Calculated properties

trigonal Ru-Ni-Cu compound RuNiCu [P3m1, no. 156]; rev-vdW-DF2; density of states within about 0.4 eV of the Fermi level: 1.192 states/eV per atom
rhombohedral Co-Cu-Al compound Co2CuAl2 [R-3m, no. 166]; r2SCAN; lattice constant a: 2.672 Å; lattice constant c: 30.58 Å
tetragonal Hf4NbC4 (hafnium niobium carbide) [I4/m, no. 87], substitutional Mo on the Nb site (Mo(Nb)), 1-in-4 replacement; optPBE-vdW; density of states within about 0.4 eV of the Fermi level: 0.408 states/eV per atom
rhombohedral ordered ZnSe0.6Te0.4 (11-20) surface [R3m, no. 160], slab thickness = 8.2 Å; BLYP; ionization potential: 5.22 eV
tetragonal V-Pt-Ga compound VPtGa [I4mm, no. 107], neutral Pt-on-Ga antisite defect (Pt(Ga)), 27-atom cell, chemical potentials of the pure elements; HSE06 (remark: doubtful: it includes the strain energy of another functional's geometry); formation energy: -0.82 eV
PrCoGe [P4/nmm], (100) surface, 4.1 Å film; PBEsol+SOC; surface energy: 1.25 J/m²
hexagonal Ba-Pt-Al compound BaPt4Al6 [P-6m2, no. 187], neutral Al self-interstitial (Al(i)), 33-atom cell, chemical potentials of the pure elements; PBEsol; formation energy: 2.54 eV
tetragonal Mg-Sc-Au compound MgSc3Au2 (1 1 0) surface [P4/mmm, no. 123], slab thickness = 9.7 Å; optB88-vdW; density of states within about 0.2 eV of the Fermi level: 1.077 states/eV per atom
K2NiO2 [I4/mmm]; HSE06; formation energy: -1.32 eV per atom
tetragonal Sc-Zr-Ta-Co compound Sc4ZrTaCo6 [I4/mmm, no. 139]; PBEsol; volume: 14.8 Å³ per atom
cubic Ti-Ir-Cu-Al compound TiIrCuAl (1 1 0) surface [F-43m, no. 216], slab thickness = 6.4 Å; r2SCAN+D3(BJ)-ATM; work function: 4.37 eV
monoclinic ordered SnS0.2Se0.8 [C2/m, no. 12]; PET-MAD-S 1.6 (machine-learned potential) (remark: without LO-TO splitting); highest zone-center phonon frequency: 167 cm⁻¹
tetragonal Ru-Co-Al compound Ru4CoAl5 (1 1 0) surface [P4/mmm, no. 123], slab thickness = 6.3 Å; r2SCAN+rVV10; net magnetic moment: 0.18 μB per atom
monoclinic Ga3AlN3P [Pm, no. 6], substitutional Si on the Ga site (Si(Ga)) (site 1 of 3), 1-in-12 replacement; LDA (remark: doubtful: it includes the strain energy of another functional's geometry); substitution energy: 0.35 eV
monoclinic Ba2ZnAsSb [P21/m, no. 11], neutral Ba vacancy defect (Vac(Ba)) (3-fold site), 30 atoms per supercell; PBEsol (remark: doubtful: it relaxed to a cell whose proportions differ from the given one's by over 8%); computed widest gap near the Fermi level: 0.353 eV; computed gap between filled and empty levels: 0.000 eV
Sc3RuPt2, (10-10) film, about 12 Å thick ({211} on the underlying cubic axes); MS1; work function: 3.53 eV
tetragonal La-Au-In compound La2AuIn8 [P4/mmm, no. 123]; r2SCAN+SOC; density of states within about 0.4 eV of the Fermi level: 0.416 states/eV per atom
monoclinic ordered Ge0.4Si0.6 (1 1 0) surface [C2/c, no. 15], H-capped slab of thickness 14.0 Å; HSE06; ionization potential: 4.96 eV
rhombohedral Sr4N2HBr [R-3m, no. 166], neutral H vacancy defect (Vac(H)), 32 atoms per supercell; PBEsol; net spin moment of the cell: 1 μB; largest spin moment on one atom: 0.026 μB
Nb6CP2 [C2/m], neutral Nb vacancy (15-fold site), 27-atom cell; r2SCAN; density of states within about 0.4 eV of the Fermi level: 0.418 states/eV per atom
Y6Sb5Se [C2/m]; HSE06; density of states within about 0.4 eV of the Fermi level: 0.184 states/eV per atom
rhombohedral zinc metasilicate (ZnSiO3) [R3m, no. 160], substitutional N on the O site (N(O)) (site 1 of 3), 8.33% N doping; vdW-DF2; net spin moment of the cell: 1 μB; largest spin moment on one atom: 0.517 μB
Sc3Ni2In4 [P-6]; BEEF-vdW; density of states within about 0.4 eV of the Fermi level: 0.467 states/eV per atom
monoclinic Sc2Zr2O7 (scandium zirconium oxide) [C2/m, no. 12]; MACE-MPA-0 (machine-learned potential); volume: 15.2 Å³ per atom
tetragonal Ba-Au-In-Sn compound BaAu2InSn [P4/nmm, no. 129]; WC (remark: doubtful: it includes the strain energy of another functional's geometry); formation energy: -0.57 eV per atom
CaF2-type nickel disilicide, substitutional Mg on the Si site (Mg(Si)), 1-in-32 replacement; PET-MAD-S 1.6 (machine-learned potential); substitution energy: -0.46 eV
orthorhombic Sr2FeO3 (strontium iron oxide) [Immm, no. 71]; HISS; largest spin moment on one atom: 3.535 μB [lab value: Sr2FeO3 (phase not stated): ordered moment 3.1 μB (for Fe)]
tetragonal Ba2Pd3AgSb4 (barium palladium silver antimonide) [P-4m2, no. 115], neutral interstitial B (B(i)), 30-atom cell, chemical potentials of the pure elements; PET-MAD-S 1.6 (machine-learned potential); formation energy: 1.67 eV
FeCo5Ga6 [Immm]; r2SCAN; formation energy: -0.13 eV per atom
RuNi7 [Fm-3m], Cu substituting for Ru, 1 in 4; r2SCAN; lattice constant a: 7.053 Å; mean distance from the doped site to its 12 nearest neighbours: 2.479 Å; change in volume per atom: -1.315 %
monoclinic Mg6TeSe5 [C2/m, no. 12]; PET-OMat-S (machine-learned potential); formation energy: -1.15 eV per atom
Sc-Hf-Au compound ScHfAu4, slab cut parallel to the (010) plane, approximately 9 Å in thickness, {100}-oriented in the parent tetragonal frame, mercury in place of the outermost gold; PBEsol; work function: 4.06 eV